bare W(110), reaction C8H20NSi* → CH2* + C7H18NSi* at a full inhibitor layer of butyl(dimethylamino)dimethylsilane (bound by SiMe2(nBu)(NMe2) → SiC8H20N* + ½ H2; 2.0 per nm²), 1.48 nm² cell; RPBE//r²SCAN+rVV10 (remark: r2SCAN+rVV10 missed its lab check on layers' densities and losses); activation barrier 0.25 eV
a-SiO2 with a Si-CH3 coverage of 4.1 nm⁻², reaction Ru(PhEt)(Et-chd) → Ru(PhEt)* + Et-chd (Ru(PhEt)(Et-chd) = (1-ethyl-1,4-cyclohexadiene)(ethylbenzene)ruthenium), 1.45 nm² of surface per supercell; r²SCAN+rVV10 (remark: this method missed its lab check on barriers; a lower path may exist; from a constrained structure, not a true saddle; may include the release of crowding strain; one patch of a glass that a learned potential made; the slab may have a lower form); reaction barrier from the adsorbed state 2.97 eV; saddle-point energy relative to the isolated reactants 2.24 eV
amorphous Al2O3 with 7.2 F per nm², reaction F* + Hf(MeCp)2Me(OMe) → Me* + Hf(MeCp)2F(OMe) (Hf(MeCp)2Me(OMe) = methoxo(methyl)bis(methylcyclopentadienyl)hafnium), 2.22 nm² cell; HSE06-D3(BJ)//r²SCAN+rVV10 (remark: r2SCAN+rVV10 missed its lab check on barriers; a lower path may exist; an unconfirmed saddle; one patch of a glass that a learned potential made; the slab has a lower form); reaction barrier from the adsorbed state 1.61 eV; saddle-point energy relative to the isolated reactants -0.71 eV
amine-functionalized monoclinic HfO2(001) bearing 3.8 bridging NH2 and 3.8 bridging OH groups per square nanometer, reaction N-H* + Hf(NMe2)4 → N-Hf(NMe2)3* + HNMe2 (Hf(NMe2)4 = tetrakis(dimethylamido)hafnium), 1.06 nm² of surface per supercell; HSE06-D3(BJ)//r²SCAN+rVV10 (remark: r2SCAN+rVV10 missed its lab check on barriers; crowded by its periodic images; the slab has a lower form); reaction barrier from the adsorbed state 0.61 eV
amorphous Ta2O5 with 4.7 OH per nm², carrying the product of O-H* + Ru(cymene)(chd) → O-Ru(cymene)(chd·H)*, reaction Ru(cymene)(chd·H)* + H2 → Ru(chd·H)(H2)* + cymene (with the co-reactant's H-H bond parted), 1.27 nm² cell; ωB97M-V//r²SCAN+rVV10 (remark: not checked against measurements; a lower path may exist; an approximate top, which may be no true saddle; an unconfirmed saddle; one patch of a glass that a learned potential made; the slab has a lower form); reaction barrier from the adsorbed state 1.36 eV; saddle-point energy relative to the isolated reactants 1.20 eV
O-precovered Ru(0001) (θ = 0.25 ML, hcp hollows, 2×2 structure), reaction [C6H6N]* + MoCl5 → Cl* + [C6H6N]MoCl4* at a full inhibitor layer of aniline (bound by aniline → C6H6N* + ½ H2; 4.0 per nm²), 1.76 nm² of surface per supercell; rev-vdW-DF2//r²SCAN+rVV10 (remark: not checked against measurements; an unconfirmed saddle; the adsorbed precursor is ionized, so this holds only at about one per cell); reaction barrier from the adsorbed state 2.37 eV
clean TiN (100) facet, reaction C5H13O2Si* + H2O → C5H14O3Si + H* at a full inhibitor layer of trimethoxy(propyl)silane (bound by Si(nPr)(OMe)3 → SiC5H13O2* + CH3O*; 1.7 per nm²), 1.78 nm² of surface per supercell; RPBE//r²SCAN+rVV10 (remark: r2SCAN+rVV10 missed its lab check on layers' densities and losses; other bonds change too); reaction barrier from the adsorbed state 1.18 eV; saddle-point energy relative to the isolated reactants 1.02 eV; energy of the separated products relative to the separated reactants -1.48 eV
4H-SiC(0001) surface with one OH group bonded to each topmost Si, reaction O-H* + HfCp(NMe2)3 → O-Hf(C5H5)(NMe2)2* + HNMe2 (HfCp(NMe2)3 = (cyclopentadienyl)tris(dimethylamido)hafnium), 0.98 nm² of surface per supercell; rev-vdW-DF2//r²SCAN+rVV10 (remark: r2SCAN+rVV10 missed its lab check on barriers; a higher saddle may lie on the way; on the hexagonally stacked one of this polytype's two terraces); reaction barrier from the adsorbed state 0.22 eV; saddle-point energy relative to the isolated reactants -0.43 eV
Si(100)-(2×1), with one OH and one H on each dimer, and every OH on the same side of the row, reaction O-H* + HfCp(NMe2)3 → O-Hf(NMe2)3* + CpH (HfCp(NMe2)3 = (cyclopentadienyl)tris(dimethylamido)hafnium), 1.18 nm² cell; ωB97M-V//r²SCAN+rVV10 (remark: r2SCAN+rVV10 missed its lab check on barriers; a higher saddle may lie on the way; a lower path may exist); reaction barrier from the adsorbed state 1.21 eV; saddle-point energy relative to the isolated reactants 0.15 eV
amorphous MoO3 with 4.1 OH per nm² (a model of molybdenum's native oxide), carrying the product of O-H* + Mo(NMe2)4 → O-Mo(NMe2)3* + HNMe2, reaction Mo(NMe2)3* + H2 → MoH(NMe2)2* + HNMe2, 1.46 nm² of surface per supercell; r²SCAN+rVV10 (remark: not checked against measurements; a spin crossing wasn't calculated; includes a rearrangement of the surface; its electronic state is in doubt; one patch of a glass that a learned potential made; the precursor's own reaction is doubtful); reaction barrier from the adsorbed state 1.00 eV
amorphous Si3N4 with surface densities of 4.3 NH2 and 4.3 NH per nm², reaction N-H* + Mn(EtCp)2 → N-Mn(EtCp)* + EtCpH (Mn(EtCp)2 = bis(ethylcyclopentadienyl)manganese), 1.16 nm² of surface per supercell; HSE06-D3(BJ)//r²SCAN+rVV10 (remark: r2SCAN+rVV10 missed its lab check on barriers; crowded by its periodic images; includes a change of spin, on which the methods differ by about 1 eV; its edge-sharing tetrahedra may be unusually reactive; one patch of a glass that a learned potential made; the slab has a lower form); reaction barrier from the adsorbed state 0.16 eV
clean TiSi2(001) with the C54 structure, reaction C6H9* + H2 → hexyne + H* at a full inhibitor layer of 3-hexyne (bound by hexyne → C6H9* + H*; 2.6 per nm²), 1.57 nm² of surface per supercell; rev-vdW-DF2//r²SCAN+rVV10 (remark: r2SCAN+rVV10 missed its lab check on layers' densities and losses; the slab has a lower form); reaction barrier from the adsorbed state 0.60 eV; saddle-point energy relative to the isolated reactants 0.50 eV; largest barrier from a minimum on the path itself 0.69 eV
amorphous TiO2 with 4.1 OH per nm², carrying the product of O-H* + RuCp2 → O-Ru(C5H5)* + CpH, reaction Ru(C5H5)* + H2 → RuH(C5H5)* + H* (with that H on an atom that held the fragment), 1.46 nm² cell; rev-vdW-DF2//r²SCAN+rVV10 (remark: not checked against measurements; a lower path may exist; includes a rearrangement of the surface; one patch of a glass that a learned potential made); reaction barrier from the adsorbed state 1.01 eV
hydroxylated m-ZrO2(-111) surface (4.5 bridging OH/nm²), reaction Ru(acac)2(CO)2 → Ru(acac)(CO)2* + acac* (Ru(acac)2(CO)2 = bis(acetylacetonato)dicarbonylruthenium), 1.33 nm² of surface per supercell; HSE06-D3(BJ)//r²SCAN+rVV10 (remark: r2SCAN+rVV10 missed its lab check on barriers; a higher saddle may lie on the way; crowded by its periodic images; includes a rearrangement of the surface; the adsorbed molecule has a nearly broken bond); reaction barrier from the adsorbed state 1.26 eV
GaN(0001) with every outermost Ga atom capped, 75% by OH and 25% by H2O, reaction O-H* + HfCl4 → O-HfCl3* + HCl, 1.05 nm² of surface per supercell; rev-vdW-DF2//r²SCAN+rVV10 (remark: r2SCAN+rVV10 missed its lab check on barriers; a lower path may exist; includes a surface proton's move; other bonds change too; the polar slab has an unscreened field; the slab has a lower form); reaction barrier from the adsorbed state 0.33 eV
amorphous WO3 with 4.1 OH per nm² (a model of tungsten's native oxide), carrying the product of O-H* + Ru(tmm)(CO)3 → O-Ru(CO)3(tmm·H)*, reaction Ru(CO)3(tmm·H)* + H2 → RuH(CO)3* + tmm·H2, 1.46 nm² of surface per supercell; optB88-vdW//r²SCAN+rVV10 (remark: not checked against measurements; a higher saddle may lie on the way; an approximate top, which may be no true saddle; one patch of a glass that a learned potential made); reaction barrier from the adsorbed state 1.32 eV; saddle-point energy relative to the isolated reactants 1.21 eV
AlN(0001) with every outermost Al atom capped, 75% by NH2 and 25% by NH3, reaction N-H* + Si(nPr)(OMe)3 → N-Si(nPr)(OMe)2* + MeOH (Si(nPr)(OMe)3 = trimethoxy(propyl)silane), 1.00 nm² of surface per supercell; optB88-vdW//r²SCAN+rVV10 (remark: r2SCAN+rVV10 missed its lab check on barriers; a higher saddle may lie on the way; an unconfirmed saddle; the polar slab has an unscreened field); reaction barrier from the adsorbed state 2.07 eV; saddle-point energy relative to the isolated reactants 1.07 eV
clean NiAl (110) facet, reaction HfCp(NMe2)3 → Hf(NMe2)3* + C5H5* (HfCp(NMe2)3 = (cyclopentadienyl)tris(dimethylamido)hafnium), 0.92 nm² of surface per supercell; RPBE//r²SCAN+rVV10 (remark: r2SCAN+rVV10 missed its lab check on barriers; a lower path may exist; crowded by its periodic images); reaction barrier from the adsorbed state 1.59 eV; saddle-point energy relative to the isolated reactants 2.97 eV
Ge(100)-(2×1) with two H per dimer, one on each dimer atom, reaction Ge-H* + HfCl4 → Ge-Cl* + HfHCl3, 1.28 nm² of surface per supercell; rev-vdW-DF2//r²SCAN+rVV10 (remark: r2SCAN+rVV10 missed its lab check on barriers); reaction barrier from the adsorbed state 1.08 eV; saddle-point energy relative to the isolated reactants 0.62 eV
clean TiC (100) facet, reaction HfCp(NMe2)3 → C11H22HfN3* + H* (by C-H scission; HfCp(NMe2)3 = (cyclopentadienyl)tris(dimethylamido)hafnium), 1.21 nm² of surface per supercell; r²SCAN+rVV10 (remark: this method missed its lab check on barriers); reaction barrier from the adsorbed state 1.19 eV; saddle-point energy relative to the isolated reactants -0.45 eV
Si0.5Ge0.5(100)-(2×1):H (1 H per dimer atom), reaction MoCl5 → MoCl4* + Cl* (opening one of the surface's Si-Ge bonds), 1.22 nm² of surface per supercell; optB88-vdW//r²SCAN+rVV10 (remark: r2SCAN+rVV10 missed its lab check on barriers; a higher saddle may lie on the way; its electronic state is in doubt; one random arrangement of the alloy; other bonds change too); reaction barrier from the adsorbed state 0.99 eV; saddle-point energy relative to the isolated reactants 0.00 eV
a-InGaZnO4 with an OH site density of 6.9 sites/nm², reaction O-H* + MoF6 → O-MoF5* + HF (with that O pulled off the surface in the product's settled form), 1.16 nm² of surface per supercell; HSE06-D3(BJ)//r²SCAN+rVV10 (remark: r2SCAN+rVV10 missed its lab check on barriers; a lower, reacted state exists; includes a rearrangement of the surface; one patch of a glass that a learned potential made; other bonds change too; the slab has a lower form); reaction barrier from the adsorbed state 0.94 eV
clean Cu(111) surface, reaction Cu(dmap)2 → C10H23CuN2O2* + H* (by C-H scission; Cu(dmap)2 = bis(1-dimethylamino-2-propoxo)copper), 1.48 nm² of surface per supercell; RPBE//r²SCAN+rVV10 (remark: r2SCAN+rVV10 missed its lab check on barriers; a lower, reacted state exists); reaction barrier from the adsorbed state 0.74 eV
clean Co(0001) surface, reaction RuCp2 → C10H9Ru* + H* (by C-H scission; RuCp2 = bis(cyclopentadienyl)ruthenium), 0.84 nm² of surface per supercell; r²SCAN+rVV10 (remark: this method missed its lab check on barriers; a higher saddle may lie on the way; crowded by its periodic images; the adsorbed molecule has a nearly broken bond); reaction barrier from the adsorbed state 0.95 eV
clean Pt(111) surface, reaction C2H3O2* + H2 → AcOH + H* at a full inhibitor layer of acetic acid (bound by AcOH → C2H3O2* + ½ H2; 7.2 per nm²), 1.67 nm² of surface per supercell; rev-vdW-DF2//r²SCAN+rVV10 (remark: r2SCAN+rVV10 missed its lab check on layers' densities and losses; a bond of the adsorbed molecule is much longer than in the gas); reaction barrier from the adsorbed state 0.18 eV
hydroxylated rutile SnO2(110), with 4.7 terminal OH and 4.7 bridging OH per nm², reaction Ru(dmbd)(CO)3 → Ru(dmbd)(CO)2* + CO (Ru(dmbd)(CO)3 = tricarbonyl(2,3-dimethylbutadiene)ruthenium), 1.29 nm² cell; HSE06-D3(BJ)//r²SCAN+rVV10 (remark: r2SCAN+rVV10 missed its lab check on barriers; sensitive to the slab's thickness); reaction barrier from the adsorbed state 1.61 eV; saddle-point energy relative to the isolated reactants 0.90 eV
bare (010) surface plane of NiSi (Pnma indexing, shortest cell edge along b), reaction HfCp(NMe2)3 → C11H22HfN3* + H* (by C-H scission; HfCp(NMe2)3 = (cyclopentadienyl)tris(dimethylamido)hafnium), 1.13 nm² of surface per supercell; RPBE//r²SCAN+rVV10 (remark: r2SCAN+rVV10 missed its lab check on barriers; crowded by its periodic images; the slab has a lower form); reaction barrier from the adsorbed state 1.62 eV; saddle-point energy relative to the isolated reactants 2.50 eV
a-Si2N2O surface with 1.7 NH2 nm⁻², 3.4 OH nm⁻² and 3.4 NH nm⁻², reaction O-H* + MoOCl4 → O-MoCl4(OH)*, 1.18 nm² of surface per supercell; r²SCAN+rVV10 (remark: this method missed its lab check on barriers; a lower path may exist; its edge-sharing tetrahedra may be unusually reactive; one patch of a glass that a learned potential made; the slab has a lower form); reaction barrier from the adsorbed state 1.10 eV; saddle-point energy relative to the isolated reactants -0.04 eV